compound	symmetry	case	theory	remark	result
SbSnPS6	R3	-	r²SCAN	-	m_h* (harmonic average over directions) 0.566 m_e
Mg2ZnBN3	P63/mmc	-1.5% biaxial strain in the (0001) plane	GGA-PBEsol	-	m_h* (harmonic average over directions) 0.436 m_e; strain energy 4.671 meV/atom; ⟨σ_∥⟩ (tension positive) -4.125 GPa
2H delafossite AgAlO2	-	+6.75% shear, axes [0001] and [11-20]	GGA-PBEsol	doubtful: two programs disagree under PBEsol	m_h* (harmonic average over directions) 3.259 m_e
C20H28I2O4	P21/c	-	r2SCAN+D3(BJ)	-	m_h* (harmonic average over directions) 4.662 m_e; Voigt–Reuss–Hill shear modulus 4.41 GPa; Young's modulus (Voigt–Reuss–Hill average) 11.31 GPa; VRH Poisson's ratio 0.281
La2ScInO6	P2_1/c	at p = 3 GPa	r²SCAN	doubtful	m_h* (harmonic average over directions) 1.312 m_e
ZrS2	P6_3mc	-	r2SCAN+rVV10	-	m_h* (harmonic average over directions) 0.829 m_e; Voigt–Reuss–Hill shear modulus 22.45 GPa; Young's modulus (Voigt–Reuss–Hill average) 56.12 GPa; C11 141.1 GPa; C12 29.38 GPa
Ge2O3	R-3	-	rev-vdW-DF2	-	m_h* (harmonic average over directions) 0.843 m_e
In6WO12	R-3	constrained to the Tl6WO12 lattice	r²SCAN	-	m_h* (harmonic average over directions) 4.409 m_e
Li2UO4	Cmmm	-	GAM	-	m_h* (harmonic average over directions) 3.180 m_e; Voigt–Reuss–Hill shear modulus 15.47 GPa; Young's modulus (Voigt–Reuss–Hill average) 41.29 GPa; VRH Poisson's ratio 0.334; longitudinal wave speed c_L in a polycrystal 3.368 km s⁻¹
MgZnNa4Si2Se8	Amm2	-	HSE	doubtful	m_h* (harmonic average over directions) 1.036 m_e
In3Al3P2Sb3As	P1	-	r²SCAN	-	m_h* (harmonic average over directions) 0.168 m_e
Ga5AlB2N8	P3m1	-	r²SCAN	-	m_h* (harmonic average over directions) 0.660 m_e
Al2AsSb	R3m	-	GGA-PBEsol	-	m_h* (harmonic average over directions) 0.217 m_e; Voigt–Reuss–Hill shear modulus 32.68 GPa; Young's modulus (Voigt–Reuss–Hill average) 83.17 GPa; C11 109.3 GPa; C12 37.98 GPa
Rb8SeSTe2	P2/m	-	GGA-PBEsol	doubtful	m_h* (harmonic average over directions) 2.395 m_e
tetragonal WO3	P4/nmm	-	r²SCAN	doubtful	m_h* (harmonic average over directions) 1.615 m_e
LiLuS2	R-3m	(0001) in-plane biaxial strain of -4.5%, no out-of-plane cell relaxation	TM	-	m_h* (harmonic average over directions) 0.519 m_e; strain energy 49.33 meV/atom; ⟨σ_∥⟩ (tension positive) -9.472 GPa
Ag2In2S3Te	C2	-	AM05	-	m_h* (harmonic average over directions) 0.169 m_e
Au2GeSe3	Cmc2_1	-	rev-vdW-DF2	-	m_h* (harmonic average over directions) 0.821 m_e
GaAl4As5	I-4m2	-	GGA-PBEsol	-	m_h* (harmonic average over directions) 0.203 m_e; Voigt–Reuss–Hill shear modulus 40.09 GPa; Young's modulus (Voigt–Reuss–Hill average) 101.4 GPa; VRH Poisson's ratio 0.264; empirical Vickers hardness estimate 6.053 GPa
BaPb2Sc4O9	R-3m	-	WC	-	m_h* (harmonic average over directions) 1.633 m_e
Mg2Ti2Ir2InAl	P-4m2	ε_biax = -1% in the (001) plane	WC	-	m_h* (harmonic average over directions) 0.690 m_e
K2PdS2	Cmc2_1	-	r²SCAN	doubtful	m_h* (harmonic average over directions) 1.575 m_e
Na2Zn2AsP	P-4m2	-	TPSS	doubtful: the gap is so narrow that the bands may be inverted	m_h* (harmonic average over directions) 0.073 m_e
GaAl4BP6	Cm	uniaxial [010] strain of +3%, laterally clamped	GGA-PBEsol	-	m_h* (harmonic average over directions) 0.368 m_e; strain energy 7.911 meV/atom; uniaxial tensile stress (negative in compression) 4.432 GPa